Calculated properties

PBE gives Ni$_2$Be in I4/mmm, tetragonal a ρ$_{calc}$ of 7.33 g/cm^3, an energy relative to competing phases of 5 meV atom⁻¹, an atomization energy per atom of 4.72 eV/atom and a total density of states (TDOS) at E$_F$ of 0.63 per eV per atom. r2SCAN gives Pr$_2$Co$_2$Si$_2$I in P2$_1$/m, monoclinic a ρ$_{calc}$ of 6.28 g/cm^3, an energy relative to competing phases of 9 meV atom⁻¹ and a total density of states (TDOS) at E$_F$ of 0.24 per eV per atom. r2SCAN gives BiCd$_2$O$_2$(PO$_4$) in Pna2$_1$, orthorhombic a ρ$_{calc}$ of 6.67 g/cm^3, an energy relative to competing phases of -19 meV atom⁻¹ and an atomization energy per atom of 4.29 eV/atom. r2SCAN predicts that La3Ni4 in R-3m has a ρ$_{calc}$ of 6.64 g/cm^3, an energy relative to competing phases of 16 meV atom⁻¹, an atomization energy per atom of 4.60 eV/atom and a total density of states (TDOS) at E$_F$ of 1.01 per eV per atom. r2SCAN gives NbSBr in R3m a ρ$_{calc}$ of 4.96 g/cm^3, an energy relative to competing phases of 18 meV atom⁻¹ and an atomization energy per atom of 4.81 eV/atom. PBE predicts that KZrSe$_2$ in R$\bar{3}$m, rhombohedral has a ρ$_{calc}$ of 4.64 g/cm^3, an energy relative to competing phases of 14 meV atom⁻¹, an atomization energy per atom of 4.43 eV/atom and a total density of states (TDOS) at E$_F$ of 0.48 per eV per atom. r2SCAN predicts that RuSb$_2$Te in P$\bar{1}$, triclinic has a ρ$_{calc}$ of 7.71 g/cm^3, an energy relative to competing phases of -39 meV atom⁻¹ and an atomization energy per atom of 3.72 eV/atom. r2SCAN predicts that BaMg$_2$F$_6$ in C2/m, monoclinic has a ρ$_{calc}$ of 3.63 g/cm^3, an energy relative to competing phases of 56 meV atom⁻¹ and an atomization energy per atom of 5.10 eV/atom. r²SCAN+rVV10 predicts that orthorhombic Li2MoO6Ti in Pnn2 has a ρ$_{calc}$ of 4.13 g/cm^3, an energy relative to competing phases of 73 meV atom⁻¹ and an atomization energy per atom of 5.70 eV/atom. r²SCAN+rVV10 gives KY$_2$CuTe$_4$ in R3m, rhombohedral a ρ$_{calc}$ of 5.18 g/cm^3, an energy relative to competing phases of 35 meV atom⁻¹ and an atomization energy per atom of 4.31 eV/atom. r²SCAN+rVV10 predicts that Cu$_4$TiTe$_4$ in P$\bar{4}$3m, cubic has a ρ$_{calc}$ of 6.40 g/cm^3, an energy relative to competing phases of 30 meV atom⁻¹ and an atomization energy per atom of 3.81 eV/atom. PBE predicts that Ni3Si in Pm-3m has a ρ$_{calc}$ of 7.87 g/cm^3, an energy relative to competing phases of -20 meV atom⁻¹, an atomization energy per atom of 5.16 eV/atom and a total density of states (TDOS) at E$_F$ of 0.51 per eV per atom. Experimentally, it has a density of 7.9 g/cm³ (cubic).